{"compound": "Co4RhZr", "space_group": "F-43m", "method": "MACE-MPA-0 (machine-learned potential)", "bulk modulus [GPa]": 184}
{"compound": "Al7P5Sb2", "space_group": "R3m", "method": "PBEsol", "bulk modulus [GPa]": 74}
{"compound": "NiRhZn4", "space_group": "I4/mmm", "method": "PBEsol", "bulk modulus [GPa]": 120}
{"compound": "strontium zinc oxide", "space_group": "P3121", "method": "PBEsol", "bulk modulus [GPa]": 101}
{"compound": "NbPtS3Se", "space_group": "P3m1", "method": "r2SCAN+D3(BJ)", "bulk modulus [GPa]": 51}
{"compound": "B6Sc2Ti", "space_group": "P6/mmm", "method": "PET-OMAD-S (machine-learned potential)", "bulk modulus [GPa]": 201}
{"compound": "MoSi6W2", "space_group": "C222", "method": "PET-OMAD-S (machine-learned potential)", "bulk modulus [GPa]": 211}
{"compound": "BaO6Sr2Zn3", "space_group": "C2", "method": "SevenNet-l3i5 (machine-learned potential)", "bulk modulus [GPa]": 87}
{"compound": "BaIrO6Pd", "space_group": "P312", "method": "MACE-MPA-0 (machine-learned potential)", "bulk modulus [GPa]": 85}
{"compound": "Li2Ni4As3P", "space_group": "Amm2", "method": "PBEsol", "bulk modulus [GPa]": 99}
{"compound": "C2In4SSe", "space_group": "I-4", "method": "PBEsol", "bulk modulus [GPa]": 83}
{"compound": "AuSb2Sn", "space_group": "Cmmm", "method": "PET-OMat-S (machine-learned potential)", "bulk modulus [GPa]": 54}
{"compound": "HfPd6Zn", "space_group": "P4/mmm", "method": "PET-OMat-S (machine-learned potential)", "bulk modulus [GPa]": 155}
{"compound": "CaO2V", "space_group": "R-3m", "method": "CHGNet 0.3.0 (machine-learned potential)", "remark": "not the ground state", "bulk modulus [GPa]": 111}
{"compound": "N2OTi2", "space_group": "Cmc21", "method": "PBEsol", "bulk modulus [GPa]": 103}
{"compound": "BiCdInTe", "space_group": "R3m", "method": "PET-OMAD-S (machine-learned potential)", "bulk modulus [GPa]": 34}
{"compound": "Ag3La4Zn", "space_group": "P4/mmm", "method": "PET-OMAD-S (machine-learned potential)", "bulk modulus [GPa]": 52}
{"compound": "Hf2Zr2CN3", "space_group": "Pmmm", "method": "PET-OMAD-S (machine-learned potential)", "bulk modulus [GPa]": 240}
{"compound": "TiZn2Sb", "space_group": "P4/mmm", "method": "HISS", "bulk modulus [GPa]": 96}
{"compound": "NbAsP", "space_group": "C2/m", "method": "PET-OMAD-S (machine-learned potential)", "bulk modulus [GPa]": 131}
{"compound": "Pt2Sc3", "space_group": "P-3m1", "method": "PET-MAD-S 1.6 (machine-learned potential)", "bulk modulus [GPa]": 108}
{"compound": "GeIr3", "space_group": "I4/mcm", "method": "PBEsol", "bulk modulus [GPa]": 312}
{"compound": "AlBiInP", "space_group": "P-4m2", "method": "SG4", "bulk modulus [GPa]": 54}
{"compound": "Cs2I4Te", "space_group": "I4/mmm", "method": "PBEsol", "bulk modulus [GPa]": 8}
{"compound": "Mg4O5Zn", "space_group": "I4/mmm", "method": "PET-OMat-S (machine-learned potential)", "bulk modulus [GPa]": 155}
{"compound": "Hf2Pd3Ag", "space_group": "P4mm", "method": "BEEF-vdW", "bulk modulus [GPa]": 140}
{"compound": "CdLaLiSc", "space_group": "F-43m", "method": "PET-OMat-S (machine-learned potential)", "bulk modulus [GPa]": 41}
{"compound": "Ag2BeBr2I2", "space_group": "Fmm2", "method": "PBEsol", "bulk modulus [GPa]": 17}
{"compound": "MoNb2Ti", "space_group": "Fm-3m", "method": "PBEsol", "bulk modulus [GPa]": 185}
{"compound": "TiCuSiP", "space_group": "P4/nmm", "method": "PBEsol", "bulk modulus [GPa]": 151}
{"compound": "AgMnInSe3", "space_group": "P1", "method": "r²SCAN", "bulk modulus [GPa]": 51}
{"compound": "As3Cd2PPbSn", "space_group": "P1", "method": "r²SCAN", "bulk modulus [GPa]": 54}